{"compound": "hydroxylated m-ZrO2(-111), bridging OH coverage 4.5 nm⁻²", "system": "HfCl4 adsorbed on a full inhibitor layer of aniline (bound by aniline + OH* → C6H6N* + H2O; 2.3 per nm²), 1.33 nm² cell", "method": "r²SCAN+rVV10", "shortest distance from the molecule's Hf to an inhibitor's N [Å]": 2.35, "shortest distance from the molecule's Cl to the surface's Zr [Å]": 2.62, "shortest distance from the molecule's Hf to the surface's O [Å]": 2.22, "height of the precursor's Hf above the undisturbed layer's top heavy atom [Å]": -1.6, "net Bader charge of the adsorbed molecule [e]": -0.13}
{"compound": "clean copper (111) surface", "system": "tetrakis(dimethylamido)hafnium adsorbed on a full inhibitor layer of 1,2,4-triazole (bound by triazole → C2H2N3* + ½ H2; 5.4 per nm²), 1.48 nm² cell", "method": "r²SCAN+rVV10", "shortest distance from the molecule's Hf to an inhibitor's N [Å]": 2.33, "height of the precursor's Hf above the undisturbed layer's top heavy atom [Å]": 1.9, "net Bader charge of the adsorbed molecule [e]": 0.81}
{"compound": "a-Si3N4 with 4.3 NH2/nm² and 4.3 NH/nm²", "system": "tetrakis(dimethylamido)hafnium adsorbed on a full inhibitor layer of 1,2,4-triazole (bound by triazole + NH2* → C2H2N3* + NH3; 3.4 per nm²), 1.16 nm² cell", "method": "r²SCAN+rVV10", "remark": "one patch of a glass that a learned potential made; the slab has a lower form", "shortest distance from the molecule's Hf to an inhibitor's N [Å]": 2.46, "height of the precursor's Hf above the undisturbed layer's top heavy atom [Å]": 1.9, "net Bader charge of the adsorbed molecule [e]": 0.01}